Compound	Case	Method	Remark	Result
the gas-phase reaction AuMe(CNMe) → AuMe + CNMe	CNMe: methyl isocyanide	r2SCAN-D4//PBE0-D3(BJ)	this method missed its lab check	bond dissociation enthalpy at 298 K 185.2 kJ/mol
gas-phase reaction As(OEt)3 → As(OEt)2 + OEt	-	PBE0-D3(BJ)	not checked against measurements	bond dissociation enthalpy at 298 K 304.8 kJ/mol; reaction entropy at 298 K and 1 bar 199 J/(mol K)
the gas-phase reaction FeCpI(CO)2 → FeCpI(CO) + CO	-	ωB97M(2)//PBE0-D3(BJ)	this method missed its lab check; far from the other functionals; a ground state's spin is unsure	bond dissociation enthalpy at 298 K 253.1 kJ/mol
gas-phase reaction CuCl(NMe3) → CuCl + NMe3	-	PBE0-D3(BJ)	this method missed its lab check	bond dissociation enthalpy at 298 K 175.7 kJ/mol; reaction entropy at 298 K and 1 bar 153 J/(mol K)
gas-phase reaction BHEt2 → BEt2 + H	-	ωB97M-V//PBE0-D3(BJ)	not checked against measurements	bond dissociation enthalpy at 298 K 437.4 kJ/mol; Gibbs energy of reaction at 298 K and 1 bar 403 kJ/mol; Gibbs energy of reaction at 500 K and 1 bar 378 kJ/mol; Gibbs energy of reaction at 700 K and 1 bar 352 kJ/mol
the gas-phase reaction MoCl2 → MoCl + Cl	-	CCSD(T)//PBE0-D3(BJ)	-	bond dissociation enthalpy at 298 K 378.3 kJ/mol
gas-phase reaction ZnI → Zn + I	-	r2SCAN-D4//PBE0-D3(BJ)	-	bond dissociation enthalpy at 298 K 124.1 kJ/mol
the gas-phase reaction Cu(dmae)2 → Cu(dmae) + dmae	dmae: 2-dimethylaminoethoxo	ωB97M(2)//PBE0-D3(BJ)	not checked against measurements	bond dissociation enthalpy at 298 K 345.0 kJ/mol
gas-phase reaction Sc(vinyl)3 → Sc(vinyl)2 + vinyl	-	ωB97M-V//PBE0-D3(BJ)	not checked against measurements	bond dissociation enthalpy at 298 K 352.5 kJ/mol; Gibbs energy of reaction at 298 K and 1 bar 302 kJ/mol; Gibbs energy of reaction at 500 K and 1 bar 267 kJ/mol; Gibbs energy of reaction at 700 K and 1 bar 232 kJ/mol
gas-phase reaction AlMe2(SiCl3) → AlMe2 + SiCl3	-	PBE0-D3(BJ)	not checked against measurements	bond dissociation enthalpy at 298 K 296.5 kJ/mol; reaction entropy at 298 K and 1 bar 149 J/(mol K)
gas-phase reaction Ir(iPr-amd)(CO)2 → Ir(CO)2 + iPr-amd	iPr-amd: N,N'-diisopropylacetamidinato	CCSD(T)//PBE0-D3(BJ)	not checked against measurements; spin-orbit coupling is treated only roughly	bond dissociation enthalpy at 298 K 441.1 kJ/mol
the gas-phase reaction Ti(NMe2)4 → Ti(NMe2)3 + NMe2	-	ωB97M-V//PBE0-D3(BJ)	not checked against measurements; unsure, as CCSD(T) disagrees	bond dissociation enthalpy at 298 K 316.8 kJ/mol; Gibbs energy of reaction at 298 K and 1 bar 260 kJ/mol; Gibbs energy of reaction at 500 K and 1 bar 221 kJ/mol; Gibbs energy of reaction at 700 K and 1 bar 182 kJ/mol
gas-phase reaction W(PF3)6 → W(PF3)5 + PF3	-	r2SCAN-D4//PBE0-D3(BJ)	this method missed its lab check	bond dissociation enthalpy at 298 K 208.7 kJ/mol
gas-phase reaction Cu(nacnac)(C2H4) → Cu(nacnac) + C2H4	nacnac: N,N'-dimethyl-2,4-pentanediiminato	r2SCAN-D4//PBE0-D3(BJ)	this method missed its lab check	bond dissociation enthalpy at 298 K 165.0 kJ/mol
gas-phase reaction PdCp(allyl) → PdCp + allyl	-	PBE0-D3(BJ)	not checked against measurements; a structure keeps a stray imaginary mode	bond dissociation enthalpy at 298 K 292.5 kJ/mol; reaction entropy at 298 K and 1 bar 194 J/(mol K)
gas-phase reaction HfF(OH)3 → HfF(OH)2 + OH	-	r2SCAN-D4//PBE0-D3(BJ)	not checked against measurements	bond dissociation enthalpy at 298 K 530.9 kJ/mol